optB88-vdW//rev-vdW-DF2 run on Mo(CH₂CHCHCH₂)* dissociation to Mo(CH₂CHCCH₂)* + H* at the (110) surface of molybdenum (remark: this method puts whole depositions too far uphill; a bond is so stretched that an adsorbate may be little more than its pieces) finished: reaction energy E_rxn, non-interacting separate adsorbates = -0.14 eV
rev-vdW-DF2 run on dissociation of adsorbed HCl into Cl* and H* on Ru(0001) at a Cl precoverage of 7.9 nm⁻², periodic surface cell of 1.02 square nanometres (remark: not checked against measurements) finished: reaction energy E_rxn, non-interacting separate adsorbates = -0.19 eV